Formula; Case; Method; d(N–H) of the new bond in the second product [Å]; MBO of the newly formed N–H bond in product 2; net charge on N in the second product from Hirshfeld population analysis [e]
Ni(tmeda)Cl₂ + NH₂ → Ni(CH₃N(CH₂)CH₂CH₂N(CH₃)CH₃)Cl₂ + NH₃ in the gas phase; tmeda: tetramethylethylenediamine; ωB97X-D3(BJ); 1.01; 1.00; -0.33